First-principles data

formula & case & functional & remark & result \\
\hline
one HF molecule on free-standing monolayer h-BN with a four-atom hole (one N and its three neighbours) whose 6 rim atoms each carry one H & at the transition state for passing through & r2SCAN+rVV10 & - & pore widening, taken as the average in-plane shift of the nearest atoms away from the guest 0.02 Å; maximum displacement of the membrane atoms 0.93 Å; deformation energy E$_{def}$ of the sheet 0.55 eV; net spin magnetisation 0.00 μ_B \\
one CO molecule on a defect-free, unsupported hexagonal SiO$_{2}$ bilayer membrane & in its well within the opening & r2SCAN+rVV10 & - & widening of the pore, nearest-O in-plane shift away from the guest, averaged 0.01 Å; widening of the pore, nearest-Si in-plane shift away from the guest, averaged 0.01 Å \\
one He atom on free-standing monolayer 1H-MoS2 with a vacancy of one Mo and three of its S neighbours (cut from the upper face) & at the transition state for passing through & r2SCAN+rVV10 & the defect has reconstructed, with an atom moved to another site & widening of the pore, nearest-Mo in-plane shift away from the guest, averaged 0.03 Å; maximum displacement of the membrane atoms 0.61 Å; deformation energy E$_{def}$ of the sheet 0.79 eV; net spin magnetisation 0.00 μ_B \\